Computed values

crystal, space group, system, functional, remark, result
Si6GeC5, P31m, +1.5% shear strain between [1-100] and [0001], MACE-MPA-0 (machine-learned potential), without LO-TO splitting, highest optical phonon frequency at Γ 703 1/cm
Y2PtAg, Fm-3m, -, DFT (LDA), -, E_form -0.79 eV per atom
V5Pb, Cmmm, -, RPA@r2SCAN, doubtful: it includes the strain energy of another functional's geometry, E_form 0.11 eV per atom
Au3AlRh2S6, C2/m, -, DFT (LDA), doubtful: it includes the strain energy of another functional's geometry, E_form -0.62 eV per atom
Ca3Mg3La4, P2/m, -, DFT-HSE06, -, E_form -0.03 eV per atom
AuBi3O6, P2/m, -, DFT-r2SCAN, -, softest optical mode frequency at q = 0 (negative if unstable) 23.07 1/cm
YScCu2Ga2, P-3m1, at 3 GPa, DFT-PBEsol, -, density of states within about 0.2 eV of the Fermi energy 0.488 states/eV per atom
Hf2Sn, Cmmm, "+2% biaxial strain in the (100) plane, other dimensions held", HSEsol, -, density of states within about 0.2 eV of the Fermi energy 0.513 states/eV per atom; strain energy 13.10 meV per atom; average in-plane stress (tensile positive) 4.739 GPa
InAl2PAs2, I-4m2, -3% uniaxial strain along [110], GFN1-xTB (tight binding), -, "strain energy 2.914 meV per atom; uniaxial stress (+ tensile, − compressive) -1.276 GPa"
InGaAlN3, Cm, -, DFT-PBEsol, -, E_form -0.68 eV per atom
V3PtS3Se5, P3m1, -, DFT-r2SCAN, -, density of states within about 0.4 eV of the Fermi energy 0.480 states/eV per atom; spin polarization P close to the Fermi level 80.82 %; highest spin moment of any atom 1.288 μ_B
LiSrSb, P-6m2, -, DFT-PBEsol, -, softest optical mode frequency at q = 0 (negative if unstable) 87.24 1/cm
D022 VPd3, -, +1.5% shear strain between [100] and [001], DFT-r2SCAN, -, calculated bandgap 0.00 eV
ordered In0.5Al0.5P, P-4m2, +3% biaxial strain in the (001) plane, DFT-r2SCAN, -, lattice strain perpendicular to the (001) planes -3.254 %
YbPdLi4, F-43m, -, DFT-PBEsol, -, softest optical mode frequency at q = 0 (negative if unstable) -39.86 1/cm
InAlPAs, Pmm2, -3.6% biaxial strain in the (010) plane, DFT (LDA), -, average volume per atom 22.3 Å3/atom